r²SCAN run on Zr-Rh-Au compound Zr₂RhAu₃ (P4mm, No. 99) finished: G-modulus = 36 GPa, Young's modulus = 100 GPa
r2SCAN+U run on calcium vanadium oxide (Ca₂VO₃) (C2/m, No. 12) finished: G-modulus = 91 GPa, Young's modulus = 222 GPa
r2SCAN+rVV10 run on CrTeCl (Pmmn) finished: G-modulus = 18 GPa, Young's modulus = 46 GPa
r²SCAN run on hafnium titanium phosphide (HfTiP) (Pnma, No. 62) finished: G-modulus = 100 GPa, Young's modulus = 250 GPa
r²SCAN run on Ti2GeC MAX phase (P63/mmc) finished: G-modulus = 114 GPa, Young's modulus = 279 GPa
r²SCAN run on scandium gallium oxide (Sc₃Ga₅O₁₂) (Ia3̄d, No. 230) finished: G-modulus = 86 GPa, Young's modulus = 223 GPa
r2SCAN+rVV10 run on CdSnSbP (I212121) finished: G-modulus = 24 GPa, Young's modulus = 62 GPa
r²SCAN run on lanthanum nickel iridium oxide (LaNiIrO₆) (P312, No. 149) finished: G-modulus = 52 GPa, Young's modulus = 140 GPa